Simulation summary

compound & space group & functional & result \\
\hline
Mo2NCl8 & P2/c & r2SCAN+U+rVV10 & ⟨V_Bader⟩(Mo) 11.3 Å³; ⟨V_Bader⟩(N) 14.8 Å³; ⟨V_Bader⟩(Cl) 29.3 Å³ \\
La6AgTe8 & #148 & r2SCAN+rVV10 & ⟨V_Bader⟩(Ag) 21.4 Å³; ⟨V_Bader⟩(La) 24.5 Å³; ⟨V_Bader⟩(Te) 41.7 Å³ \\